DFT results

We ran DFT-LDA on CrNiSi (Pnma) (spins 90° spiral) and found that its theoretical band gap is 0.0 eV.
We ran SCAN on Nb2RuCo3 (R-3m) (+1.5% isotropic strain within the (0001) plane) and found that its near-Fermi-level density of states (DOS, window half-width ≈ 0.2 eV) is 1.447 states/eV per atom.
We ran DFT (PBEsol) on K2NiF4-type Ca2GeO4 and found that its electron band mass is 0.44 m_e.
When LiCrSe2 (P-3m1) is calculated with HSE06 hybrid DFT, the maximum site-projected spin moment is 3.112 Bohr magnetons.
When NaB6C (Amm2) (+2% isotropic strain within the (001) plane) is calculated with HSE06 hybrid DFT, the a is 4.829 angstrom, the unit-cell edge length b is 9.665 angstrom, the c-axis length is 5.659 angstrom, the calculated density is 2.511 g/cm³, the mean nearest-neighbour distance is 1.760 angstrom and the shortest B–neighbor distance in the first coordination shell is 1.593 angstrom.
We ran HSE06 hybrid DFT on Pt3Al5 (Cmmm) (on the lattice of Pt3Cu5) and found that its near-Fermi-level density of states (DOS, window half-width ≈ 0.2 eV) is 0.182 states/eV per atom.
We ran HSEsol on Ta6Pt7 (R-3m) and found that its near-Fermi-level density of states (DOS, window half-width ≈ 0.4 eV) is 0.593 states/eV per atom.
When Ag6TaNbS8 (P-4m2) is calculated with MACE-MPA-0 (machine-learned potential), the bulk modulus is 21 GPa.
We ran MACE-MPA-0 (machine-learned potential) on CsGeO6Cl (P312) (-1.6% uniaxial strain along [11-20]) and found that its average volume per atom is 16 Å3/atom.
We ran HSE06+D3(BJ) on W2VSe4Te2 (P3m1) (-3% isotropic strain within the (0001) plane) and found that its net magnetization is 0.1 μB/atom.
We ran revM06 on C6H9FO4 (P212121) (at 4 GPa) and found that its theoretical band gap is 8.0 eV.
When ScGa2YN4 (Pmm2) is calculated with PBE0, the strong-absorption onset (α = 10 μm⁻¹) is 4.693 eV, the reflectance at 589 nm is 16.36 %, the index of refraction at 589 nm is 2.358, the extinction coefficient at 589 nm is 0.000, the index of refraction at 193 nm is 3.624 and the extinction coefficient at 193 nm is 1.296.
When iodide of Millon's base (Hg2NI) is calculated with GLLB-SC, the theoretical band gap is 1.1 eV.
When KZnBi (P4/nmm) is calculated with PET-MAD-S 1.6 (machine-learned potential), the heat of formation is -0.4 eV per atom.
We ran rVV10 on C16H12N8Se2 (P-1) (remark: without LO-TO splitting) and found that its ω_max(Γ) is 3141 cm-1.
When Pb4BiSbBr2 (P2/m) is calculated with r2SCAN meta-GGA, the average volume per atom is 34 Å3/atom.
We ran r2SCAN meta-GGA on TaRhAl5 (P4/mmm) (lattice fixed to that of ZrRhAl5) and found that its second-order elastic constant C33 is 201.8 GPa, its second-order elastic constant C44 is 66.12 GPa, its ν_VRH is 0.270, its longitudinal wave speed c_L in a polycrystal is 5.765 km/s, its polycrystalline transverse sound velocity is 3.237 km/s and its θ_D^el is 418.7 K.
We ran r2SCAN+D3(BJ) on C8H8Br4 (P21/c) (+1.5% isotropic strain within the (001) plane) (remark: doubtful) and found that its electron band mass is 2.51 m_e.
When SmAg2Ge2 (I4/mmm) (+1% biaxial strain in the (001) plane) is calculated with mTASK, the near-Fermi-level density of states (DOS, window half-width ≈ 0.2 eV) is 1.248 states/eV per atom, the spin polarisation in the vicinity of the Fermi level is 80.20 % and the maximum site-projected spin moment is 5.481 Bohr magnetons.
We ran r2SCAN+rVV10 on Sr4Bi2O (I4/mmm) (remark: doubtful: it includes the strain energy of another functional's geometry) and found that its heat of formation is -1.7 eV per atom.
We ran PET-MAD-S 1.6 (machine-learned potential) on TiNbV2N4 (P4/mmm) (+2% isotropic strain within the (110) plane) and found that its E_strained − E_unstrained is 14.35 meV/atom and its average in-plane stress (tensile positive) is 11.56 GPa.
We ran rigid-ion Morse (force field) on high-temperature BaSiO3 (-3.6% isotropic strain within the (100) plane) and found that its average volume per atom is 16 Å3/atom.
When Hg3WN4 (I-42m) (+1% [001] uniaxial strain) is calculated with HSE06 hybrid DFT, the theoretical band gap is 0.8 eV.
When Y5NiSe4 (I4/m) (+0.8% isotropic strain within the (001) plane) is calculated with r2SCAN meta-GGA, the average volume per atom is 24 Å3/atom.